Calculated properties

Crystal	Symmetry	Method	Real part of the dielectric constant at a wavelength of 633 nm	Imaginary part of the relative permittivity at 633 nm
CaPd4Zn2Ga	R-3m, rhombohedral	r²SCAN	-7.7	10
Li2SrCu2As2	R-3m, rhombohedral	r²SCAN	12	11
Ca2Ir2Zn3Al	Cm, monoclinic	r²SCAN	-6.0	23
Mg2TiGa	P4/mmm, tetragonal	r²SCAN	3.8	26
Pd3Au4Al4	Immm, orthorhombic	r²SCAN	-2.5	18
Mg3Pt2Ag	P4/mmm, tetragonal	r²SCAN	-15	11
LaYPd3	Cmcm	r²SCAN	4.8	14
RhAu2Zn	P4/mmm, tetragonal	r²SCAN	-1.1	17